DFT results

At the r²SCAN+D3(BJ)+SOC level, trigonal SnPt₂Se₆ in P3̄m1 shows a volume per atom of 22.8 A^3/atom. According to LDA, TiMoGe2Si2 in Amm2 (+2% uniaxial strain along [001]) has a volume per atom of 14.2 A^3/atom. At the r2SCAN level, monoclinic HfTaPt₁₀ in C2/m shows a volume per atom of 15.7 A^3/atom. At the r2SCAN level, tetragonal Co₃GaAl₂ in P4/mmm shows an electronic density of states near the Fermi level (within about 0.2 eV) of 0.463 states/eV per atom. According to PBEsol, trigonal YSn₂N₃ in P3̄m1 (remark: without LO-TO splitting) has a highest optical phonon frequency at Γ of 500 1/cm. At the HSE06 level, orthorhombic CuGe₂P₃ in Imm2 (at the lattice parameters of CuSi₂P₃) (remark: doubtful) shows a theoretical band-gap energy of 0.49 eV. Experimentally, unstrained CuGe2P3 (phase not stated) has a band gap of 0.9 eV (298 K). According to LDA, Zr2C in P-3m1 (on the lattice of Nb2C) has a lowest optical-branch frequency at the BZ center (negative for an imaginary mode) of 209.8 1/cm. At the LDA level, Sr2SeF2 in I4/mmm shows a volume per atom of 19.5 A^3/atom. According to r2SCAN, TiTaNb6 in Amm2 (on the lattice of TiTaW6) has a ρ(300 K) of 32.4 μΩ·cm. According to N12, tetragonal TiNbMoZn in P4mm (-3% uniaxial strain parallel to [001]) has a volume per atom of 15.6 A^3/atom. According to rVV10, Pt3SSe2Te3 in P3m1 has a lowest optical-branch frequency at the BZ center (negative for an imaginary mode) of 26.57 1/cm. At the r2SCAN level, monoclinic Nb₂CuRh in C2/m shows a calculated density of 9.628 g/cc, a mean NN distance of 2.742 Å, a cell parameter a of 9.690 Å, a lattice parameter b of 5.529 Å, a c lattice constant of 7.601 Å and a cell angle beta (conventional cell) of 116.5 deg. According to WC, rhombohedral Mg₂Pd₃Sn₂ in R3m has an electronic density of states near the Fermi level (within about 0.2 eV) of 0.376 states/eV per atom. At the PBEsol+D3(BJ) level, monoclinic Ga₄N₃P in Cm (remark: doubtful: it includes the strain energy of another functional's geometry) shows a formation energy from the elements of -0.51 eV/atom. According to LDA (VWN), trigonal Hf₂TiSnC₄ in P3m1 (remark: doubtful: the k-points may have missed a band edge, or a crossing of bands) has a theoretical band-gap energy of 0.93 eV. According to r2SCAN, CsPbGaCl6 in P312 (on the lattice of CsPbInCl6) has a mean NN distance of 2.590 Å and a Ga-site bond length averaged over the 6 nearest neighbours of 2.398 Å.